Simulation summary

Formula & Symmetry & Functional & Result & observed \\
\hline
Mg2Nb2O7 & C2/m & r²SCAN shifted to the HSE06 gap & static refractive index n(0) 1.90; ε$_{∞}$ 3.59; n at 589 nm 1.93; static electronic birefringence 0.076; birefringence Δn at 589 nm 0.082; V-number 35 & - \\
MgIr$_{2}$Ga$_{3}$ & Cmmm & DFT (r2SCAN) & ΔH$_{f}$ -0.46 eV/atom & - \\
NiCrSe2 & P21/c & r²SCAN+rVV10 & Fermi-level DOS projected onto Ni 3d orbitals (per eV per Ni atom) 0.26; Fermi-level DOS projected onto Cr 3d orbitals (per eV per Cr atom) 0.16; Fermi-level DOS projected onto Se 4p orbitals (per eV per Se atom) 0.088 & - \\
MoNiPt & Imm2 & DFT (r2SCAN) & bare conduction-electron plasma energy E$_{p}$ 5.33 eV; lowest unscreened intraband plasma energy over electric-field directions 3.83 eV; lowest plasmon energy ħω_pl 12.66 eV; solar absorptance of an opaque sample 35 %; visible transmittance T$_{vis}$ at a film thickness of 10 nm 11 %; spectral width of the indefinite-permittivity range 0.00 eV & - \\
Cu$_{2}$CdGeS$_{4}$ & I$\bar{4}$2m & DFT (r2SCAN) & modulus of rigidity (G) 29.8 GPa; Young modulus 79.2 GPa; ν 0.33; ρ$_{calc}$ 4.62 g/cm³; K 77.2 GPa; universal elastic anisotropy index 0.92 & Cu2CdGeS4 (orthorhombic, Pmn21): density 4.6067 g/cm³ (from X-ray cell) \\
NaBiWO$_{4}$(SeO$_{4}$) & I$\bar{4}$ & DFT (r2SCAN) & ⟨V$_{Bader}$⟩(Na) 8.4 Å3; ⟨V$_{Bader}$⟩(Bi) 16.6 Å3; ⟨V$_{Bader}$⟩(W) 10.2 Å3; ⟨V$_{Bader}$⟩(Se) 7.4 Å3; ⟨V$_{Bader}$⟩(O) 14.2 Å3 & - \\
C12H10CdN2O8 & P2/c & r²SCAN+rVV10 & first-neighbor distance r(H–O) 0.99 Å; first-neighbor distance r(H–C) 1.08 Å; first-neighbor distance r(C–O) 1.26 Å; first-neighbor distance r(N–O) 1.30 Å; first-neighbor distance r(N–C) 1.36 Å; shortest C–C distance 1.37 Å & - \\
BaAg$_{2}$Sn$_{2}$ & I4/mmm & DFT (r2SCAN) & V$_{zz}$(Ba) 3.96 ×10²¹ V/m²; Ba quadrupolar asymmetry parameter η$_{Q}$ 0.00; magnitude of the Ba quadrupole coupling constant 22.6 MHz; highest Ba NQR frequency 11.3 MHz; V$_{zz}$(Ag) -1.20 ×10²¹ V/m²; Ag quadrupolar asymmetry parameter η$_{Q}$ 0.00 & - \\
Ag$_{2}$TcO$_{2}$F$_{4}$ & C2/m & DFT (r2SCAN) & m*$_{h}$ (∥ [101]) 0.62 m₀; b-axis hole mass m$_{h}$,b 9.1 m₀; hole effective mass at 4° from [10$\bar{1}$] 19 m₀ & - \\
CsAlCl$_{4}$ & Pnma & r²SCAN+rVV10 & elastic tensor component C$_{44}$ 3.9 GPa; elastic tensor component C$_{55}$ 8.3 GPa; elastic tensor component C$_{66}$ 2.7 GPa & - \\
Ba$_{3}$Ni$_{4}$Ga$_{2}$ & C2/m & DFT (r2SCAN) & real dielectric function ε$_{1}$(633 nm) -1.7; Im(ε) at 633 nm 14 & - \\
Sc$_{3}$Mg$_{2}$Ni$_{3}$ & P6$_{3}$/mcm & DFT (r2SCAN) & ⟨V$_{Bader}$⟩(Sc) 13.2 Å3; ⟨V$_{Bader}$⟩(Mg) 6.0 Å3; ⟨V$_{Bader}$⟩(Ni) 28.8 Å3 & - \\
SrMn(PO$_{4}$)$_{2}$ & P$\bar{1}$ & r²SCAN+U & magnitude of the Mn quadrupole coupling constant 44.3 MHz; highest Mn NQR frequency 11.9 MHz & - \\
YNiSi & P$\bar{6}$m2 & DFT (r2SCAN) & plasma frequency 5.18 eV; square root of the mean-square Fermi velocity 4.58 ×10⁵ m/s; bulk resistivity × electron mean free path 9.43 ×10⁻¹⁶ Ω m²; lowest free-carrier plasma energy 3.49 eV; highest plasma frequency ω$_{p}$ in any direction 5.85 eV; resistivity–mean free path product along the best axis 8.06 ×10⁻¹⁶ Ω m² & - \\
BiSc$_{3}$(BO$_{3}$)$_{4}$ & R32 & DFT (r2SCAN) & B/G ratio 2.89; longitudinal sound velocity 7.36 km/s; speed of sound (transverse waves) 3.58 km/s; average elastic wave velocity v$_{m}$ 4.03 km/s; θ$_{Debye}$ 539 K; minimum lattice thermal conductivity 1.6 W/m·K & - \\
Tl$_{2}$PbBr$_{4}$ & Pbam & r²SCAN+rVV10 & per-atom electron population of the occupied Br(4p) states 5.4; barycentre of the filled part of the Br 4p band referenced to the valence band edge E$_{v}$ -1.78 eV & - \\
Bi3InTe6 & Cmc21 & r²SCAN+rVV10 & per-atom electron population of the occupied Te(5s) states 1.8; barycentre of the filled part of the Te 5s band referenced to the valence band edge E$_{v}$ -10.62 eV; per-atom electron population of the occupied Te(5p) states 4.4; barycentre of the filled part of the Te 5p band referenced to the valence band edge E$_{v}$ -2.10 eV & - \\
CdMnPa2O8 & C2 & DFT (r2SCAN) & hole eff. mass (5° from ab-plane normal) 1.7 m₀; m$_{h}$* (5° from a) 14 m₀; b-axis hole mass m$_{h}$,b 17 m₀ & - \\
Pr(SO$_{4}$)(OH) & P2$_{1}$/c & DFT (r2SCAN) & m$_{e}$* (15° from c*) 1.4 m₀; electron effective mass in a direction tilted 15 degrees from the a axis 2.4 m₀; electron effective mass along b 11 m₀ & - \\
Na2ThBr6 & Pnnm, orthorhombic & r²SCAN+rVV10 & V$_{zz}$(Na) -0.12 ×10²¹ V/m²; Na quadrupolar asymmetry parameter η$_{Q}$ 0.47; magnitude of the Na quadrupole coupling constant 0.302 MHz; highest Na NQR frequency 0.157 MHz; V$_{zz}$(Th) -5.87 ×10²¹ V/m²; Th quadrupolar asymmetry parameter η$_{Q}$ 0.61 & - \\
Na$_{3}$ScAl$_{2}$Se$_{6}$ & C2/m & hybrid DFT (HSE06) & computed minimum direct band gap 2.74 eV; computed E$_{g}$ (with SOC) 2.33 eV; computed direct band gap with SOC 2.59 eV & - \\
RbTbSe$_{2}$ & R$\bar{3}$m & r²SCAN+rVV10 & ab-plane hole mass 0.50 m₀; m*$_{h}$,∥c 3.4 m₀ & - \\
LiCrAsO & Pmma & DFT (r2SCAN) & V$_{zz}$(Li) -0.33 ×10²¹ V/m²; Li quadrupolar asymmetry parameter η$_{Q}$ 0.87; magnitude of the Li quadrupole coupling constant 0.317 MHz; highest Li NQR frequency 0.178 MHz; V$_{zz}$(Cr) -9.02 ×10²¹ V/m²; Cr quadrupolar asymmetry parameter η$_{Q}$ 0.11 & - \\
Y$_{2}$NiAu$_{3}$Ga$_{4}$ & P$\bar{4}$m2 & DFT (r2SCAN) & interband contribution to ε$_{2}$ at 3 eV 11; interband contribution to ε$_{2}$ at 5 eV 6.8 & - \\